Computed values

Formula & Space group & Case & Functional & Result \\
\hline
Ca2Al3 & Fdd2 & - & PET-OMAD-S (machine-learned potential) & Voigt–Reuss–Hill shear modulus 25.93 GPa; E$_{VRH}$ 64.56 GPa; Poisson's ratio from the Hill-averaged bulk and shear moduli 0.245; longitudinal sound velocity v$_{l}$ (polycrystalline) 5.856 km/s; S-wave velocity of the polycrystalline material 3.405 km/s; Debye temperature (elastic) 390.4 K \\
CaGe3S4 & Pm & +2.4% biaxial strain in the (010) plane & rVV10 & longest Ge bond length in the first coordination shell 3.198 Å; perpendicular strain ε$_{⊥}$ along the (010) normal -1.330 % \\
tetragonal Si$_{5}$CGe$_{4}$ & I$\bar{4}$m2, No. 119 & pressurized to 12 GPa & r²SCAN & wavenumber of the lowest-lying optical phonon at the Brillouin zone centre (negative if imaginary) 68.95 cm⁻¹ \\
monoclinic MoAl & Cm, No. 8 & - & PBEsol & average volume per atom 15.0 Å^3/atom \\
tetragonal CaLu$_{2}$AlO & P4/mmm, No. 123 & - & r²SCAN & ρ 7.200 g/cm³; nearest-neighbor distance averaged over all atoms 2.507 Å; cell parameter a 4.620 Å; lattice parameter c 4.679 Å; average Lu-site bond length (2 nearest neighbors) 2.310 Å \\
orthorhombic Zn$_{7}$Se$_{6}$Te & Imm2, No. 44 & - & Stillinger-Weber (force field) & Voigt–Reuss–Hill shear modulus 30.40 GPa; E$_{VRH}$ 79.59 GPa; Poisson's ratio from the Hill-averaged bulk and shear moduli 0.309; longitudinal sound velocity v$_{l}$ (polycrystalline) 4.550 km/s; S-wave velocity of the polycrystalline material 2.392 km/s; Debye temperature (elastic) 277.5 K \\
YInAl2N4 & I-4 & +3% biaxial strain in the (001) plane & PET-OMAD-S+D3(BJ) (machine-learned potential) & E(ε) − E(0) 6.864 meV/atom; ⟨σ$_{∥}$⟩ (tension positive) 2.449 GPa \\
rhombohedral Y$_{2}$ZnGeO$_{6}$ & R$\bar{3}$, No. 148 & - & r²SCAN & ΔH$_{f}$ -2.79 eV atom⁻¹ \\